A boron–nitrogen defect pair (B<sub>C</sub>–N<sub>C</sub>) in β-silicon carbide (3C polytype, charge +1, spin 1/2, about Cs symmetry, nucleus: Si with 2 C at 1.87 Å, 1 B at 1.91 Å and 1 N at 1.92 Å, 1.91 Å from the atom with the most spin) was studied in DD-PBE0 on HSE06 geometries (remark: the isotropic part lacks core polarization), where its A<sub>iso</sub>(²⁹Si) equals 21.8 MHz and its anisotropic part b of the silicon-29 hyperfine interaction (where A∥ = a + 2b) equals 0.36 MHz.
A niobium–silicon defect pair (Nb<sub>Zr</sub>–Si<sub>Zr</sub>) in monoclinic zirconium dioxide (charge -1, spin 1, about C1 symmetry, nucleus: Si with 4 O at 1.65 to 1.69 Å, part of the defect, 3.6 Å from the atom with the most spin) was studied in HSE06 (remark: the isotropic part lacks core polarization), where its A<sub>iso</sub>(²⁹Si) equals -9.19 MHz and its anisotropic part b of the silicon-29 hyperfine interaction (where A∥ = a + 2b) equals -0.54 MHz.
A phosphorus–oxygen defect pair (P<sub>Ge</sub>–O<sub>i</sub>) in zinc-blende Si<sub>0.5</sub>Ge<sub>0.5</sub> (an ordered alloy, charge 0, spin 1/2, about Cs symmetry, nucleus: Si with 4 Ge at 2.40 to 2.41 Å, 5.94 Å from the atom with the most spin, mean of 2 alike) was studied in HSE06 (remark: this charge is never the stable one; probably depends on the cell's size; sensitive to the k-mesh; the isotropic part lacks core polarization), where its A<sub>iso</sub>(²⁹Si) equals -21.0 MHz and its anisotropic part b of the silicon-29 hyperfine interaction (where A∥ = a + 2b) equals -0.92 MHz.
Si on Hf's site next to Si on Hf's site in HfO2 (Pca21) (charge +1, spin 1/2, about C1 symmetry, nucleus: Si with 5 O at 1.69 to 1.81 Å, part of the defect, 1.81 Å from the atom with the most spin) was studied in DD-PBE0 on HSE06 geometries (remark: a lower, rearranged state exists; the electron may be partly the host's own; the isotropic part lacks core polarization), where its A<sub>iso</sub>(²⁹Si) equals 31.3 MHz and its anisotropic part b of the silicon-29 hyperfine interaction (where A∥ = a + 2b) equals -0.46 MHz.
A mercury-on-silicon substitution (Hg<sub>Si</sub>) in β-silicon nitride (charge +1, spin 3/2, about C1 symmetry, nucleus: Si with 4 N at 1.71 to 1.75 Å, 4.2 Å from the atom with the most spin, mean of 2 alike) was studied in r2SCAN on HSE06 geometries (remark: the ground state is unsure; the isotropic part lacks core polarization), where its A<sub>iso</sub>(²⁹Si) equals 7.84 MHz and its anisotropic part b of the silicon-29 hyperfine interaction (where A∥ = a + 2b) equals 0.13 MHz.
A selenium–hydrogen defect pair (Se<sub>Si</sub>–H<sub>i</sub>) in Si (silicon) (charge 0, spin 1/2, about C3v symmetry, nucleus: Si with 4 Si at 2.35 to 2.36 Å, 5.84 Å from the atom with the most spin, mean of 3 alike) was studied in HSE06 (remark: the cell is far too small for this state; the isotropic part lacks core polarization), where its A<sub>iso</sub>(²⁹Si) equals -19.0 MHz and its anisotropic part b of the silicon-29 hyperfine interaction (where A∥ = a + 2b) equals -0.32 MHz.
A hafnium–lithium defect pair (Hf<sub>Si</sub>–Li<sub>i</sub>) in alpha-quartz silica (charge 0, spin 1/2, about C2 symmetry, nucleus: Si with 4 O at 1.60 to 1.63 Å, 3.17 Å from the atom with the most spin, mean of 2 alike) was studied in r2SCAN on HSE06 geometries (remark: this charge is never the stable one; the isotropic part lacks core polarization), where its A<sub>iso</sub>(²⁹Si) equals 1.90 MHz and its anisotropic part b of the silicon-29 hyperfine interaction (where A∥ = a + 2b) equals 0.23 MHz.
A silicon–tungsten defect pair (Si<sub>Hf</sub>–W<sub>Hf</sub>) in ordered Hf<sub>0.5</sub>Zr<sub>0.5</sub>O<sub>2</sub> (Pc, no. 7) (polar orthorhombic phase, Hf and Zr in alternate (001) planes, charge +1, spin 1/2, about C1 symmetry, nucleus: Si with 4 O at 1.64 to 1.69 Å, part of the defect, 4.15 Å from the atom with the most spin) was studied in r2SCAN on HSE06 geometries (remark: the isotropic part lacks core polarization), where its A<sub>iso</sub>(²⁹Si) equals -0.06 MHz and its anisotropic part b of the silicon-29 hyperfine interaction (where A∥ = a + 2b) equals -0.21 MHz.
Within r2SCAN on HSE06 geometries, La on Hf's site next to Ti on Hf's site in HfSiO4 (I41/amd) (charge +1, spin 1, about C1 symmetry, nucleus: Si with 4 O at 1.60 to 1.64 Å, 1.64 Å from the atom with the most spin) (remark: the isotropic part lacks core polarization) is found to have an A<sub>iso</sub>(²⁹Si) of 13.0 MHz and an anisotropic part b of the silicon-29 hyperfine interaction (where A∥ = a + 2b) of -0.45 MHz.
A hydrogen–hydrogen defect pair (H<sub>i</sub>–H<sub>i</sub>) in zircon-type ZrSiO<sub>4</sub> (charge +1, spin 1/2, about C1 symmetry, nucleus: Si with 4 O at 1.60 to 1.69 Å, 3.87 Å from the atom with the most spin) was studied in HSE06 (remark: this charge is never the stable one; the isotropic part lacks core polarization), where its A<sub>iso</sub>(²⁹Si) equals -7.70 MHz and its anisotropic part b of the silicon-29 hyperfine interaction (where A∥ = a + 2b) equals -0.49 MHz.
A manganese-on-silicon substitution (Mn<sub>Si</sub>) in Si<sub>2</sub>N<sub>2</sub>O (disilicon dinitride oxide) (Cmc2<sub>1</sub>, no. 36) (charge +1, spin 1, about C1 symmetry, nucleus: Si with 1 O at 1.61 Å and 3 N at 1.71 to 1.77 Å, 3.07 Å from the atom with the most spin, mean of 2 alike) was studied in HSE06 (remark: the isotropic part lacks core polarization), where its A<sub>iso</sub>(²⁹Si) equals -8.20 MHz and its anisotropic part b of the silicon-29 hyperfine interaction (where A∥ = a + 2b) equals -1.08 MHz.